Simulation summary

| Crystal | Symmetry | Functional | Result |
|---|---|---|---|
| CdZn2Te3 | Cc | the study of doping limits (r²SCAN+rVV10, against HSE06's band edges) | p-type doping limit above the valence-band top -0.49 eV; n-type doping limit below the conduction-band bottom 0.24 eV |
| Ca3Ru2O7 | Cmc21 | r2SCAN | elongation of the equilibrium shape 1.01; flatness of the equilibrium shape 1.311; share of the equilibrium shape on its main form of face 40 %; mean surface energy of the equilibrium shape 1.16 J/m²; formation energy of a 5 nm particle -2.140 eV per atom; sphericity of the equilibrium shape 0.88 |